Simulation summary

| Crystal | Space group | Functional | Remark | Result |
|---|---|---|---|---|
| CuAu-ordered Ga₀.₅Al₀.₅N | P4̄m2 | DFT-LDA | - | formation energy per atom -1.19 eV atom⁻¹ |
| monoclinic CoAsS₄ | C2/m | rVV10 | doubtful: the gap is so narrow that the bands may be crossed or inverted | theoretical minimum direct energy gap 0.350 eV |
| Nb5Cr | Cmmm | SevenNet-l3i5 (machine-learned potential) | - | formation energy per atom 0.09 eV atom⁻¹ |
| tetragonal NbGeP | P4/nmm | HISS | - | average volume per atom 15.6 Å3/atom |
| rhombohedral Ag₂TiCl₆ | R3̄ | vdW-DF3-opt1 | doubtful | me* 1.70 m₀ |
| tetragonal IrNiCu₂ | P4mm | revTPSS | - | formation energy per atom 0.08 eV atom⁻¹ |
| hexagonal Ag₂CoSn | P6₃/mmc | BLYP | - | theoretical bandgap energy 0.00 eV |
| Cd3HgO4 | Pm-3m | HSE | - | N(E) within ~0.4 eV of EF 0.073 states/eV per atom; highest Γ-point phonon frequency of the simulation cell 379.0 cm^-1; energy relative to the composition-weighted average of CdO and HgO in their Fm3̄m forms 7.642 meV per atom |